Calculated properties

formula  symmetry  system  theory  remark  result
MgZnSe2  No. 115  I substituting for Se, an ordered alloy  DD-RSH-CAM  this method missed its lab check  highest stable defect charge state 1 e; minimum stable charge state 0.00 e
α-quartz silicon(IV) oxide  -  C–F complex (C_{Si}–F_{i}), net spin 0 μB at charge +1 and 1 μB at charge 0  hybrid DFT (HSE06)  the same atoms are lower as another defect; a lower electronic state was found; it has rearranged away from the named sites; such values missed their lab check  Franck–Condon energy EFC in final charge state +1, from the ground-state geometry of initial charge state 0 4.21 eV; Franck–Condon energy EFC in final charge state 0, from the ground-state geometry of initial charge state +1 4.28 eV
the gas-phase protolysis RuF5 + (CH3)2NNH2 → Ru(CH3N(CH3)NH)F4 + HF  -  -  PBE0-D3(BJ)//ωB97X-D3(BJ)  the same calculation in ωB97M-V missed its lab check on activation energies  ΔH‡ (298 K, doublet path, vs. separated reactants) -143.5 kJ/mol
gaseous [InI3]2  -  name: indium triiodide dimer  binary-encounter-Bethe (BEB) theory on G0W0 levels//ωB97X-D3(BJ)  not checked against measurements  electron-impact TICS at 10 eV 0.268 Å²; electron-impact TICS at 12 eV 4.52 Å²; electron-impact TICS at 15 eV 12.4 Å²; electron-impact TICS at 20 eV 22.3 Å²; electron-impact TICS at 30 eV 33.5 Å²; electron-impact TICS at 50 eV 39.8 Å²